Computed values

SevenNet-l3i5 (machine-learned potential) gives LaAuAs (space group I4$_1$md) a formation enthalpy of -1.01 eV/atom.

DFT-HSE06 gives SrMnCoP2 (space group I-4m2) a formation enthalpy of -0.41 eV/atom.

PET-MAD-S 1.6 (machine-learned potential) predicts that NbRh2Al (space group P4/mmm) has a formation enthalpy of -0.79 eV/atom.

DFT-r2SCAN predicts that V$_6$IrAl (space group Pm$\bar{3}$) has a formation enthalpy of -0.39 eV/atom.

MS2 gives Pt$_7$Ag (space group Fm$\bar{3}$m) (remark: doubtful: it includes the strain energy of another functional's geometry) a formation enthalpy of 0.00 eV/atom.

optB88-vdW gives SrZnAsI (space group R$\bar{3}$m) a formation enthalpy of -1.22 eV/atom.

DFT-HSE06 predicts that TiNbAlC (space group P$\bar{6}$m2) (remark: doubtful: it includes the strain energy of another functional's geometry) has a formation enthalpy of -0.79 eV/atom.

DFT-PBEsol gives TiV$_4$AlC$_2$ (space group P$\bar{6}$m2) a formation enthalpy of -0.46 eV/atom.

DFT (LDA) gives Ag3ScIn2Te6 (space group C2) a formation enthalpy of -0.32 eV/atom.

RPA@r2SCAN predicts that YAgS$_2$ (space group P3m1) has a formation enthalpy of -1.62 eV/atom.

DFT-PBEsol gives TiPtS$_3$Se (space group P3m1) (remark: doubtful: it includes the strain energy of another functional's geometry) a formation enthalpy of -0.57 eV/atom.

rMS-RPBEl gives ZrPtPdZn (space group F$\bar{4}$3m) a formation enthalpy of -0.80 eV/atom.

SevenNet-l3i5+D3(BJ) (machine-learned potential) predicts that Li$_2$TeSeO$_6$F$_2$ (space group Cm) has a formation enthalpy of -1.33 eV/atom.

DFT-HSE06 predicts that LiNbOsPb (space group F$\bar{4}$3m) has a formation enthalpy of -0.12 eV/atom.

DFT-PBEsol predicts that Zr$_4$RuPd (space group P4/mmm) has a formation enthalpy of -0.45 eV/atom.

OFR2 predicts that Ba$_2$Au (space group Fm$\bar{3}$m) has a formation enthalpy of -0.48 eV/atom.

Experimentally, CdSnAs2 (I-42d) has a formation enthalpy of -60.7 kJ/mol. DFT-r2SCAN predicts that chalcopyrite cadmium tin arsenide (space group I$\bar{4}$2d) (remark: doubtful: two programs disagree under PBEsol) has a formation enthalpy of -0.20 eV/atom.

DFT-PBEsol gives ordered TiPtSn$_{0.75}$Si$_{0.25}$ (space group Amm2) a formation enthalpy of -0.88 eV/atom.

DFT-r2SCAN gives YInCO (space group P6$_3$mc) a formation enthalpy of -1.35 eV/atom.

DFT-r2SCAN predicts that Fe2GaB2 (space group Cmmm) has a formation enthalpy of -0.14 eV/atom.

DFT-HSE06 predicts that ZrNiP (space group P-6m2) (remark: doubtful: it includes the strain energy of another functional's geometry) has a formation enthalpy of -1.30 eV/atom.

SCAN predicts that Ga$_2$AlBSb$_4$ (space group P3m1) (remark: doubtful: it includes the strain energy of another functional's geometry) has a formation enthalpy of 0.11 eV/atom.

DFT-PBEsol predicts that TiCu$_5$ (space group Cmmm) has a formation enthalpy of 0.01 eV/atom.

DFT-PBEsol predicts that Pb$_3$SrTa$_2$O$_9$ (space group P6$_3$/m) has a formation enthalpy of -2.23 eV/atom.

DFT (LDA) predicts that La$_2$AlTe (space group Cmcm) (remark: doubtful: it includes the strain energy of another functional's geometry) has a formation enthalpy of -0.91 eV/atom.

DFT-PBEsol gives Ca3AlGaAs4 (space group C2) a formation enthalpy of -0.91 eV/atom.

DFT-PBEsol gives ZrSi2C3 (space group Pmm2) a formation enthalpy of -0.01 eV/atom.

LAK predicts that MgY2Rh (space group P4/mmm) has a formation enthalpy of -0.51 eV/atom.

DFT-HSE06 predicts that PdNiGeSi (space group Pmn21) (remark: doubtful: it includes the strain energy of another functional's geometry) has a formation enthalpy of -0.47 eV/atom.

DFT-PBEsol predicts that TlZnRhI$_6$ (space group P312) has a formation enthalpy of -0.59 eV/atom.

SCAN+rVV10 predicts that ordered HgS$_{0.5}$Se$_{0.5}$ (space group P3m1) has a formation enthalpy of -0.17 eV/atom.

r2SCAN+D3(BJ) gives Zn3Al2S5Se (space group R3) (remark: doubtful: it includes the strain energy of another functional's geometry) a formation enthalpy of -1.11 eV/atom.